Calculated properties

According to r2SCAN, ReMnGe2 (rhenium manganese germanide) (space group P21/m) has a maximum magnetic moment on an individual atom of 3.52 μB, a magnetic polarization J of 0.00 T, an unsigned degree of spin polarisation at E_F of 0.00 % and an E(lowest non-FM order) − E(FM) of -75 meV per magnetic atom.
According to PBEsol, CoNiPd4Si3 (cobalt nickel palladium silicide) (space group Amm2) (remark: the magnetic order is undecided) has a maximum magnetic moment on an individual atom of 0.56 μB, a magnetic polarization J of 0.06 T, an unsigned degree of spin polarisation at E_F of 42 % and an E(lowest non-FM order) − E(FM) of 1 meV per magnetic atom.
According to r2SCAN, SrReO3 (strontium rhenium oxide) (space group Cmc21) has a maximum magnetic moment on an individual atom of 1.49 μB and a magnetic polarization J of 0.53 T.
At the r2SCAN level, rutile vanadium dioxide (space group P42/mnm) shows a maximum magnetic moment on an individual atom of 0.89 μB, a magnetic polarization J of 0.40 T, an unsigned degree of spin polarisation at E_F of 100 % and an E(lowest non-FM order) − E(FM) of 20 meV per magnetic atom.
At the r2SCAN level, CaYMnZrO6 (space group Cc) shows a maximum magnetic moment on an individual atom of 3.45 μB, a magnetic polarization J of 0.38 T and an E(lowest non-FM order) − E(FM) of 24 meV per magnetic atom.
According to r2SCAN, Cu2RuO5 (space group P-1) has a maximum magnetic moment on an individual atom of 1.12 μB, a magnetic polarization J of 0.01 T and an unsigned degree of spin polarisation at E_F of 14 %.
According to r2SCAN, CaNiSnN2 (calcium nickel tin nitride) (space group P21/m) (remark: the magnetic order is undecided) has a maximum magnetic moment on an individual atom of 0.84 μB, a magnetic polarization J of 0.12 T and an unsigned degree of spin polarisation at E_F of 59 %.
At the r2SCAN+rVV10 level, Ta2NiO4Se2 (space group Pmm2) shows a maximum magnetic moment on an individual atom of 0.96 μB, a magnetic polarization J of 0.00 T, an unsigned degree of spin polarisation at E_F of 0.00 % and an E(lowest non-FM order) − E(FM) of -46 meV per magnetic atom.